Calculated properties

Formula	Case	Theory	Remark	Result
Sb-site-doped InSb (F-43m) with 2.3×10²⁰ Se atoms per cm³ (1.56% of that sublattice)	periodic dopant array, charge state q = 0, cell fixed to the undoped r2SCAN+rVV10 lattice, no SOC	LAK on r²SCAN geometries	the same calculation in HSE06 missed its lab check; the band is ill-defined at some k-points; the Fermi level is uncertain; the sampled k-points may miss some valleys	Fermi level position above the VBM 1.090 eV; energy upshift ΔE of the fundamental absorption edge 0.790 eV
P-site-doped GaP (F-43m) with 3.9×10²⁰ S atoms per cm³ (1.56% of that sublattice)	periodic charge-neutral doping, pristine r2SCAN lattice constants, SOC not included	r2SCAN	the same calculation in HSE06 missed its lab check; the sampled k-points may miss some valleys	Fermi level position above the VBM 1.976 eV; m*_opt (electrons) 0.396 m0; Drude plasma frequency 1.16 eV
ZnSe (F-43m) with Al on 1.56% of the Zn sites (3.4×10²⁰ cm⁻³)	periodic array of neutral dopants, at the undoped r2SCAN lattice, no spin-orbit coupling	r2SCAN	the same calculation in HSE06 missed its lab check	Fermi level position above the VBM 2.709 eV; energy upshift ΔE of the fundamental absorption edge 0.935 eV; m*_opt (electrons) 0.301 m0; Drude plasma frequency 1.25 eV
heavily Si-doped In2O3 (Ia-3) with 1.56% substitution on the In sublattice (4.8×10²⁰ cm⁻³)	periodically repeated neutral dopants, site with 6 O neighbors and point symmetry -3, r2SCAN lattice constants of the pristine host, no SOC	LAK on r²SCAN geometries	the same calculation in HSE06 missed its lab check; another form is close in energy, and other methods may prefer it	Fermi level position above the VBM 2.682 eV; energy upshift ΔE of the fundamental absorption edge 0.774 eV; m*_opt (electrons) 0.336 m0; Drude plasma frequency 1.40 eV